{"formula": "3C-silicon carbide", "sg": "F-43m, cubic", "case": "Co incorporated on the Si sublattice (Co_Si), 3C polytype, charge 0, spin 1/2, about Cs symmetry, nucleus: C with 3 Si at 1.87 to 1.90 Å and 1 Co at 1.93 Å, 1.93 Å from the atom with the most spin, mean of 2 alike", "xc": "r²SCAN on HSE06 geometries", "spin-up minus spin-down electron count in the atom's Voronoi cell [electrons]": -0.025}
{"formula": "near-interface Si dangling bond with two Si neighbours and one O neighbour in Al:HfO2/SiO2/Si(001)", "case": "0.4 Å into the Si from interface 4, the lower (001) face of Si against SiO2, total charge 0, reaction: Si• + H2 → Si-H + H", "xc": "RPBE", "remark": "one path at one site in one model; the released atom ends up bonded, not free; an end point may not be fully relaxed; more than one step, with one saddle converged; the path dips below its start; the reactants have a lower arrangement; the same calculation in HSE06 missed its lab check", "E_a (forward) [eV]": 0.84}
{"formula": "InAl3P4", "sg": "P-43m", "case": "Ti on Al's site, an ordered alloy, in the growth that favours it most, with chemical potentials relative to the elements of -2.63 eV for Ti and -1.47 eV for Al", "xc": "r²SCAN with HSE06 band edges", "remark": "not checked against measurements", "defect formation energy ΔH_D,q (q = +1, E_F = E_V) [eV]": 0.68, "defect formation energy ΔH_D,q (q = 0, E_F = E_V) [eV]": 1.83, "defect formation energy ΔH_D,q (q = -1, E_F = E_V) [eV]": 3.90, "energy of defect formation with the Fermi level at the gap centre [eV]": 1.83}
{"formula": "the transition state of the gas-phase protolysis Pt(MeCp)(CH3)2Cl + HCl → Pt(MeCp)(CH3)Cl2 + CH4", "case": "singlet path, step 1 of 2", "xc": "ωB97X-D3(BJ)", "length of the Pt–C bond that is cleaved in the reaction [Å]": 2.26, "Pt-C Mayer bond order (bond broken by the reaction)": 0.55, "length of the H–Cl bond that is cleaved in the reaction [Å]": 1.92, "H-Cl Mayer bond order (bond broken by the reaction)": 0.34, "platinum–chlorine distance for the bond that the reaction forms [Å]": 3.48, "bond order (Mayer) of the Pt–Cl bond formed on going from reactants to products": 0.12}
{"formula": "α-alumina", "sg": "R-3c, rhombohedral", "case": "N–Cu complex (N_O–Cu_i), charge +2, spin 1, about C1 symmetry, nucleus: Al with 5 O at 1.81 to 2.03 Å, 1 N at 1.95 Å and 1 Cu at 2.26 Å, 2.26 Å from the atom with the most spin", "xc": "PBEsol on HSE06 geometries", "remark": "the isotropic part lacks core polarization", "²⁷Al isotropic hyperfine coupling constant [MHz]": -4.63, "²⁷Al anisotropic hyperfine constant b (A∥ = a + 2b) [MHz]": 0.85}
{"formula": "GaF3(01-12) + 1 GaF3 unit", "case": "reaction Ga* + 3 F* + Ga(NMe2)3(g) → GaF2(NMe2)(g) + GaF(NMe2)2(g) at the added Ga atom (originally bonded to 6 F), 2.01 nm² cell", "xc": "ωB97M-V//r²SCAN+rVV10", "remark": "r2SCAN+rVV10 missed its lab check on which materials etch", "overall reaction energy per atom removed [eV]": 2.32}
{"formula": "V_Si–H complex near the interface of Si2N2O on Si(001)", "case": "3.5 Å into the Si from interface 1", "xc": "HSE06", "remark": "one site in one model; a broken-symmetry spin state; not checked against measurements", "binding energy E_b referenced to an isolated H atom, positive for a bound state, with the defect charge unchanged at +1 [eV]": 3.27, "binding energy E_b referenced to an isolated H atom, positive for a bound state, with the defect charge unchanged at 0 [eV]": 3.27, "binding energy relative to an isolated H atom with the Fermi level at the Si valence band maximum (positive = bound) [eV]": 3.27, "binding energy E_b with respect to a free H atom (E_F at Si mid-gap, E_b > 0 if bound) [eV]": 3.27}
{"formula": "Ga2O3 in the amorphous state", "case": "Ga atom (neighbours O at 1.81, 1.82 and 1.83 Å; H at 1.68 Å; nearest metal Ga at 2.96 Å; 1.68 Å from the defect) at an O vacancy holding one H (charge +1; as H on metal; the missing O was bonded to 3 Ga; nearest metals Ga at 1.9 Å, Ga at 1.9 Å, Ga at 2.2 Å, Ga at 3.2 Å and Ga at 3.4 Å)", "xc": "r2SCAN", "remark": "not checked against measurements; a learned potential made the glass; without the cell's charged background, about 0.2 eV higher per unit of positive charge; with the core hole its sign may differ", "initial-state chemical shift of the Ga 1s binding energy from its mean in the defect-free film [eV]": 0.34, "initial-state chemical shift of the Ga 1s XPS binding energy from the same atom's defect-free value [eV]": 0.65}
{"formula": "O at an interstitial site near the interface between the MoS2 monolayer and its amorphous HfO2 overlayer", "case": "3.7 Å into the amorphous HfO2 from interface 2, bonded to 1 Hf + 1 O at charge +1, bonded to 3 Hf at charge -2", "xc": "r²SCAN+rVV10", "remark": "one site in one model; a metastable level in HSE06; the glass itself may hold the carrier; not converged with the cell's size; its depth differs with its charge; the same calculation in HSE06 missed its lab check", "(-1/-2) charge transition level above the VBM of monolayer MoS2 [eV]": 0.46}
{"formula": "β-Si3N4(0001) with 6.0 Si-H and 6.0 NH per nm²", "case": "etch step (*N)2(*NH)SiH + HCl(g) → (*N)2(*NH)SiCl + H2(g) (HCl replacing H), 1.50 nm² cell", "xc": "transition-state theory on HSE06-D3(BJ)//r²SCAN+rVV10 with a CCSD(T) cluster correction", "remark": "r2SCAN+rVV10 missed its lab check on barriers", "base-10 logarithm of the reaction rate in s⁻¹ per unoccupied site, starting from the gaseous reactant at 1 Torr and 25 °C": -21.6, "base-10 logarithm of the reaction rate in s⁻¹ per unoccupied site, starting from the gaseous reactant at 1 Torr and 250 °C": -11.1, "base-10 logarithm of the reaction rate in s⁻¹ per unoccupied site, starting from the gaseous reactant at 1 Torr and 600 °C": -5.4, "log₁₀ of the surface reaction rate constant k (s⁻¹) from the adsorbed state at 25 °C": -15.7, "log₁₀ of the surface reaction rate constant k (s⁻¹) from the adsorbed state at 250 °C": -3.7}
{"formula": "solid Cu(C14H28N3OS)2 (C14H28N3OS has SMILES CC(C)N(C(=O)N=C([S-])N(C(C)C)C(C)C)C(C)C)", "case": "molecular crystal, space group P-1, 1 formula unit per primitive cell", "xc": "rev-vdW-DF2", "remark": "this method missed its lab check on differences between like compounds", "zero-point energy change on sublimation [kJ mol⁻¹]": -3.6}
{"formula": "second transition state in the aqueous cleavage of the Ge-O bond of Ge(OH)3-OSiH3 (a cluster model of SiGe's oxide) by HF", "case": "6 further explicit waters, etchant at 1 mol/L, associative path; at this point: 2 H transfers", "xc": "ωB97M-V/SMD//B3LYP-D4", "Ge(central)–O(leaving) Wiberg index": 0.43, "net atomic charge of the germanium centre from intrinsic atomic orbitals [e]": 1.77, "IAO atomic charge on the departing O atom [e]": -0.90}
{"formula": "zinc-blende Si0.5Ge0.5", "case": "Nb incorporated on the Si sublattice (Nb_Si), an ordered alloy, charge -1, spin 1, about Td symmetry, nucleus: Si with 4 Ge at 2.39 to 2.40 Å, 7.87 Å from the atom with the most spin, mean of 12 alike", "xc": "HSE06", "spin-up minus spin-down electron count in the atom's Voronoi cell [electrons]": 0.000}
{"formula": "the reaction SiHF* → SiH* + F* on Si-terminated HfSi(210) (axes b < c < a)", "xc": "rev-vdW-DF2", "remark": "not checked against measurements", "energy of reaction with all species adsorbed separately [eV]": -0.22}
{"formula": "rock salt Al0.67Sc0.33N with Zn on 8.33% of the cation sites and Si on 8.33% of the cation sites", "case": "stress-free, one quasi-random Al24Sc16Si4Zn4N48 cell", "xc": "r²SCAN+rVV10", "V per cation [Å^3]": 18.84}
{"formula": "hexagonal ruthenium", "sg": "P6_3/mmc, hexagonal", "case": "defect pair of interstitial nitrogen and off-center fluorine substituting for ruthenium, 96-site supercell", "xc": "RPBE on rescaled r²SCAN geometries", "remark": "not checked against measurements; may include binding to the vacancy beside F; the interaction reaches far, so further shells and periodic images may matter", "binding energy of the lowest-energy configuration found (positive = attractive) [eV]": 1.210}
{"formula": "amorphous gallium zinc oxide with an atomic Ga:Zn ratio of 1:2", "case": "Zn atom (bonded to 4 O; 3.79 Å from the defect) at an O vacancy holding two H (charge 0; as two H on metals; the missing O was bonded to 2 Ga and 1 Zn; nearest metals Zn at 1.7 Å, Ga at 2.3 Å, Ga at 2.3 Å, Zn at 3.4 Å and Ga at 3.4 Å)", "xc": "r2SCAN", "remark": "such values missed their lab check; a learned potential made the glass", "nuclear quadrupole coupling constant C_Q of ⁶⁷Zn [MHz]": 32.1, "η_Q": 0.61}
{"formula": "monoclinic ordered Ga0.125Al0.875N", "sg": "Cm, monoclinic", "case": "Ir incorporated on the Al sublattice (Ir_Al), an ordered alloy, on the 4b site with 4 N neighbours at a mean 1.89 Å", "xc": "r²SCAN with HSE06 band edges", "remark": "spin-orbit coupling matters here, and is left out; less sure for a partly filled d or f shell; the host's gap may be too narrow", "transition level ε(−1/−2) measured from the VBM [eV]": 4.41, "transition level ε(−1/−2) measured down from the CBM [eV]": 0.82}
{"formula": "tetragonal titanium aluminide", "sg": "P4/mmm, tetragonal", "case": "Br bound to the Al vacancy, Br next to 8 Ti and 4 Al, including the vacancy's formation, Br taken from HBr with release of H2, removed Al referred to the pure element", "xc": "r²SCAN+rVV10 on rescaled r²SCAN geometries", "remark": "not checked against measurements; run without spin, though r2SCAN would give the crystal moments", "solution energy E_sol excluding zero-point energy [eV]": 2.63, "heat of solution with the ZPE correction calculated in r2SCAN [eV]": 2.62}
{"formula": "Ta2O5 in the amorphous state", "case": "reaction Ta-O + H2S → Ta-SH + H-O of one molecule with one Ta-O bond, at one 1.9 Å bond picked as typical, with the attacked Ta bonded to 6 O, and the leaving O to 2 Ta at an angle of 141° to the bond", "xc": "transition-state theory on r²SCAN+rVV10", "remark": "not checked against measurements; a learned potential made the glass; other bonds change too; the attacked bond doesn't fully break; no tunnelling or back reaction", "log10 of the pre-exponential factor in s⁻¹ at 25 °C, including the zero-point contribution": 14.5, "log10 of the pre-exponential factor in s⁻¹ at 400 °C, including the zero-point contribution": 13.7, "log10 of the pre-exponential factor in s⁻¹ at 900 °C, including the zero-point contribution": 13.5}
{"formula": "bare (111)-oriented platinum surface", "case": "surface Pt atom (bonded to 9 Pt, and to N of the adsorbate; 0.1 Å above the adsorbate-free surface's top heavy atom; one of 3 alike) beside the adsorbed product of the step NH2* → NH* + H* (earlier: NH2 is adsorbed alone), coverage 0.94 per nm²", "xc": "r²SCAN ΔSCF on r²SCAN+rVV10 geometries", "remark": "the program warned about the relaxation's electronic state; the product may have lower forms", "Pt 4f7/2 core-level binding energy relative to E_F (calibrated against one experimental peak) [eV]": 71.44, "platinum 4f7/2 core-electron binding energy shift (ΔCEBE) from the same level in the substrate [eV]": 0.38, "Pt 4f7/2 XPS shift due to initial-state effects, measured from the substrate's own peak [eV]": 0.11, "final-state contribution to the Pt 4f7/2 core-level shift relative to the substrate peak [eV]": 0.27}
{"formula": "m-zirconia", "case": "Ni incorporated on the Zr sublattice (Ni_Zr), charge -1, spin 1/2, about C1 symmetry, nucleus: O with 1 Ni at 1.86 Å and 2 Zr at 2.07 to 2.08 Å, 1.86 Å from the atom with the most spin", "xc": "DD-PBE0 on HSE06 geometries", "¹⁷O isotropic hyperfine coupling constant [MHz]": -6.78, "anisotropic ¹⁷O hyperfine coupling constant b (A∥ = a + 2b) [MHz]": 6.00, "¹⁷O nuclear quadrupole coupling e²Qq/h [MHz]": -6.38, "spin-up minus spin-down electron count in the atom's Voronoi cell [electrons]": -0.046}
{"formula": "AlSb (F-43m) at 6.25% Ge occupancy of the Al site (1.1×10²¹ Ge atoms per cm³)", "case": "periodic array of neutral dopants, at the undoped r2SCAN+rVV10 lattice, no spin-orbit coupling", "xc": "TASK on r²SCAN geometries", "remark": "not checked against measurements", "theoretical shift in bandgap energy from the undoped to the doped crystal (host-like band edges) [eV]": 0.038}
{"formula": "cleavage of the Si-Si linkage in the Si:C cluster model SiF3-SiH2CH3 by aqueous HF2⁻", "case": "3 further explicit waters, etchant at 1 mol/L, associative path", "xc": "r²SCAN-D4/SMD//B3LYP-D4", "remark": "this method missed its lab check; the change with temperature is unreliable", "log10 of the reaction rate per bond in 1/s from the Eyring equation at 80 °C with 1 M etchant": 1.7}